DFT results

Mn2Fe2Rh5Hg3 (space group Pmmm) by r2SCAN meta-GGA (remark: the magnetic order is undecided) -> largest site-resolved magnetic moment 3.78 μ_B, magnetization 1.08 T, absolute value of the spin polarization at EF 41 %, energy of the lowest non-ferromagnetic order relative to the ferromagnetic state 2 meV per magnetic atom
R-Nb2O5 (space group C2/m) by HSE06 hybrid DFT -> calculated bandgap energy 3.72 eV; vs lab value: Nb2O5 (phase not stated): band gap = 3.4 eV (approximate)